Computed values

HSE06 run on W-on-Ga substitutional defect near the amorphous SiO2/amorphous InGaZnO4 heterointerface, at a depth of 6.1 Å in amorphous InGaZnO4 from interface 1 (remark: one site in one model; shallow levels aren't counted; includes a wider rearrangement of the stack) finished: stable charge across the gap of amorphous InGaZnO4 = 3 e
r2SCAN run on an O vacancy with added F near the interface of amorphous Al2O3 on amorphous InGaZnO4, 0.4 Å into the amorphous Al2O3 from interface 2 (remark: one site in one model; shallow levels aren't counted) finished: stable charge across the gap of amorphous InGaZnO4 = 1 e
HISS run on an O vacancy near the interface of amorphous HfO2 on amorphous InGaZnO4, 3.1 Å into the amorphous HfO2 from interface 1, at a site bonded to 3 Hf (remark: one site in one model; shallow levels aren't counted; a nearby site is lower; a lower state of another sort isn't counted; a lower structure may be missing) finished: stable charge across the gap of amorphous InGaZnO4 = 2 e